DFT results

At the DFT-r2SCAN level, aluminum replacing lanthanum neighboring aluminum replacing lanthanum in hexagonal lanthanum(III) oxide (charge 0, Ci but nearly C2h symmetry, local vibrational mode: the highest of 7) shows an angle of the mode eigenvector to the crystallographic c axis at the second of the defect's two aluminum atoms of 89 degrees.